Calculations on CoNiSi2 (P4/mmm) with PBEsol yield a density of 6.774 g/cc, a mean nearest-neighbor separation of 2.393 Å, an a-axis length of 2.771 Å, a lattice parameter c of 5.551 Å and an average of the 14 shortest interatomic distances from the Ni site of 2.569 Å. Calculations on HfZrMo2O8 (Pmmm) with PBEsol yield a density of 7.948 g/cc, a mean nearest-neighbor separation of 2.144 Å, an a-axis length of 3.521 Å, a unit cell dimension b of 4.967 Å, a lattice parameter c of 7.043 Å and an average of the 4 shortest interatomic distances from the Mo site of 2.139 Å. In experiments on SiO2 (P41212), the density is 2.26 g/cm³ (cristobalite, X-ray density, phase in fly ash sintered at 1200 C, X-ray diffraction) and a = 4.973, c = 6.95 Å (low-cristobalite, X-ray diffraction). Calculations on α-cristobalite SiO2 with PBEsol yield a density of 2.224 g/cc, a mean nearest-neighbor separation of 1.620 Å, an a-axis length of 5.049 Å and a d_min(Si–any atom) of 1.620 Å. Calculations on Li2BiNbO6 (Amm2) with PBEsol yield a density of 4.599 g/cc, a mean nearest-neighbor separation of 1.926 Å, an a-axis length of 5.833 Å, a unit cell dimension b of 6.688 Å, a lattice parameter c of 7.622 Å and an average of the 5 shortest interatomic distances from the Bi site of 2.081 Å. Calculations on Rb2Cu2SeTe (P4mm) with r2SCAN yield a density of 5.142 g/cc, a mean nearest-neighbor separation of 2.912 Å, an a-axis length of 4.537 Å, a lattice parameter c of 7.917 Å and an average of the 9 shortest interatomic distances from the Rb site of 3.523 Å. With PBE, we obtain for AuVO2 (R-3m) (remark: doubtful) a density of 7.507 g/cc and a lattice parameter c of 26.71 Å. With r2SCAN, we obtain for Hf3Ru2 (P6_3/m) a density of 12.50 g/cc, a mean nearest-neighbor separation of 2.613 Å, an a-axis length of 6.914 Å, a lattice parameter c of 4.733 Å and an average of the 13 shortest interatomic distances from the Hf site of 3.137 Å. Calculations on Au4Cu5Sn3 (P3m1) with PBEsol yield a density of 12.41 g/cc, a mean nearest-neighbor separation of 2.699 Å, an a-axis length of 4.522 Å, a lattice parameter c of 11.04 Å and an average first-shell bond length around the Au site of 2.844 Å. With PBEsol, we obtain for GaAl6As7 (I-4m2) a density of 3.917 g/cc, a mean nearest-neighbor separation of 2.459 Å, an a-axis length of 4.018 Å, a lattice parameter c of 39.72 Å and an average of the 4 shortest interatomic distances from the As site of 2.459 Å. Calculations on InB2Sb3 (Fmm2) with rev-vdW-DF2 yield a density of 6.383 g/cc, a mean nearest-neighbor separation of 2.421 Å, an a-axis length of 5.705 Å, a unit cell dimension b of 14.88 Å, a lattice parameter c of 6.151 Å and an average of the 2 shortest interatomic distances from the Sb site of 2.367 Å. With PBEsol, we obtain for La2YAlO6 (P4/mmm) a density of 6.157 g/cc, a mean nearest-neighbor separation of 2.108 Å, an a-axis length of 4.093 Å, a lattice parameter c of 7.883 Å and an average of the 6 shortest interatomic distances from the Y site of 2.086 Å. With PBEsol, we obtain for YScAlN3 (Cm) a density of 4.886 g/cc, a mean nearest-neighbor separation of 2.123 Å, an a-axis length of 14.22 Å, a unit cell dimension b of 3.161 Å, a lattice parameter c of 6.316 Å and a β (conventional cell) of 103.7 deg. Experimentally, CuZr (amorphous) has a density of 7.3 g/cm³. Calculations on CrB-type CuZr with PBE yield a density of 7.276 g/cc, a mean nearest-neighbor separation of 2.657 Å, an a-axis length of 3.239 Å, a unit cell dimension b of 10.53 Å, a lattice parameter c of 4.141 Å and a d_min(Cu–any atom) of 2.544 Å. Calculations on FeNiH4 (Cmmm) with PBE yield a density of 4.979 g/cc, a mean nearest-neighbor separation of 1.663 Å, an a-axis length of 5.529 Å, a unit cell dimension b of 5.570 Å, a lattice parameter c of 2.568 Å and an average of the 3 shortest interatomic distances from the H site of 1.683 Å. Calculations on L12 Ni3Fe (Pm-3m) (-1.2% biaxial strain in the (001) plane) with PBEsol yield a density of 9.187 g/cc, a mean nearest-neighbor separation of 2.436 Å, a shortest Fe–X distance (X in the first shell) of 2.436 Å, a d_max from Fe to its first coordination shell of 2.467 Å and a strain perpendicular to the (001) plane of 1.328 %. Calculations on IrCo2Si6 (Immm) with PBE yield a density of 6.446 g/cc, a mean nearest-neighbor separation of 2.340 Å, an a-axis length of 3.830 Å, a unit cell dimension b of 5.612 Å, a lattice parameter c of 11.47 Å and an average of the 8 shortest interatomic distances from the Ir site of 2.468 Å.